First-principles data

crystal & symmetry & system & functional & remark & result \\
\hline
orthorhombic PtNiRu$_{2}$O$_{8}$ & Immm & - & DFT (PBEsol) & - & minimum optical phonon frequency ω$_{min}$ at the Γ point (imaginary modes negative) 124.0 1/cm \\
trigonal Ti$_{2}$HfO$_{6}$ & P$\bar{3}$1m & - & DFT (PBEsol) & - & minimum optical phonon frequency ω$_{min}$ at the Γ point (imaginary modes negative) -27.52 1/cm; mean high-frequency relative permittivity 6.397; n$_{avg}$ (long-wavelength limit, mean over directions) 2.529; optical birefringence (extraordinary minus ordinary) -0.230 \\
tetragonal CuLu$_{2}$La & P4mm & - & DFT-LDA & - & minimum optical phonon frequency ω$_{min}$ at the Γ point (imaginary modes negative) 65.39 1/cm \\
rhombohedral In$_{4}$As$_{3}$Sb & R3m & - & PET-MAD-S 1.6 (machine-learned potential) & - & minimum optical phonon frequency ω$_{min}$ at the Γ point (imaginary modes negative) 32.62 1/cm \\
monoclinic Ti$_{2}$ZrHfN$_{2}$ & Pm & - & PET-MAD-S 1.6 (machine-learned potential) & - & minimum optical phonon frequency ω$_{min}$ at the Γ point (imaginary modes negative) 97.61 1/cm \\
orthorhombic Au$_{2}$Cs$_{3}$Cl & Immm & - & MACE-MPA-0+D3(BJ) (machine-learned potential) & - & minimum optical phonon frequency ω$_{min}$ at the Γ point (imaginary modes negative) 20.14 1/cm \\
hexagonal WGeSi & P$\bar{6}$2m & - & DFT (PBEsol) & - & minimum optical phonon frequency ω$_{min}$ at the Γ point (imaginary modes negative) 59.68 1/cm \\
monoclinic Ni$_{2}$Co$_{3}$Fe & P2/m & - & EAM (force field) & - & minimum optical phonon frequency ω$_{min}$ at the Γ point (imaginary modes negative) 108.1 1/cm \\
monoclinic HfHgAg$_{2}$STe$_{3}$ & Cm & - & PET-OMAD-S (machine-learned potential) & - & minimum optical phonon frequency ω$_{min}$ at the Γ point (imaginary modes negative) 21.47 1/cm \\
CsNbO3 & R3m & on the lattice of TlNbO3 & HSE06 hybrid DFT & - & minimum optical phonon frequency ω$_{min}$ at the Γ point (imaginary modes negative) 173.5 1/cm \\
triclinic sodium tribromide & P$\bar{1}$ & - & DFT (PBEsol) & doubtful: it relaxed to a cell whose proportions differ from the given one's by over 8% & minimum optical phonon frequency ω$_{min}$ at the Γ point (imaginary modes negative) 22.79 1/cm; mean high-frequency relative permittivity 6.092; n$_{avg}$ (long-wavelength limit, mean over directions) 2.468 \\
monoclinic iron chromium sulfide & C2/m & external pressure of 12 GPa & DFT (PBEsol) & - & minimum optical phonon frequency ω$_{min}$ at the Γ point (imaginary modes negative) 190.7 1/cm \\